Calculated properties

LaScO3(010)–Au(001) interface; r2SCAN+rVV10 (remark: this method failed a lab check: a work of adhesion's change between two substrates); separation work 0.66 J m⁻²; Wad (capped at 2γ_metal) 0.66 J m⁻²; Young's contact angle 119 deg
monocalcium aluminate [P63, no. 173], holes in the valence band; HSE06 + SOC; peak thermoelectric power factor per relaxation time at 600 K 7.8 ×10¹⁰ W/(m K² s); peak thermoelectric power factor per relaxation time at 900 K 8.7 ×10¹⁰ W/(m K² s)
Yb/c-BN(110) contact; r2SCAN with HSE06 band edges (remark: this method failed its lab check); φBn 2.22 eV; φBp 3.56 eV
Zr2Pd2CuAuIn2 [P-4m2, no. 115], gold-197 Mössbauer spectra; r2SCAN meta-GGA; quadrupole splitting (QS) at the Au site 0.02 mm/s
AgPtAsS2 [Cmc21, no. 36]; HSE06 + SOC; Seebeck coefficient S of the undoped material at room temperature -309 μV/K
Y2MnO4(AsO4) [I-4m2, no. 119]; r2SCAN+U; root-mean-square displacement of Y along one axis at 298 K 0.067 Å; root-mean-square displacement of Mn along one axis at 298 K 0.065 Å; root-mean-square displacement of As along one axis at 298 K 0.063 Å; root-mean-square displacement of O along one axis at 298 K 0.093 Å
TiFe2Ni [P4/mmm, no. 123]; r2SCAN + SOC; local orbital moment on Fe for spin quantisation along the c axis 0.055 μB; m_orb(Ti) for M ∥ a -0.016 μB; m_orb(Fe) for M ∥ a 0.058 μB
C8H14Cl2N10 [P-1, no. 2]; r2SCAN+rVV10 shifted to the HSE06 gap; reciprocal dispersive power 5.1